DFT results

r2SCAN meta-GGA predicts that a (0001)-oriented trititanium aluminide surface (space group P63/mmc, no. 194) (outermost layer Ti3Al, subsurface Ti3Al) has a displacement of surface titanium atoms away from the middle of the slab of -0.09 Å and a displacement of surface aluminum atoms away from the middle of the slab of 0.06 Å.

r2SCAN+U gives a (111)-oriented O6SnSr2V surface (space group P21/c, no. 14) (outermost layer O (out of 4 O), subsurface 3 O (out of 4 O) and O) a displacement of surface oxygen atoms away from the middle of the slab of -0.15 Å.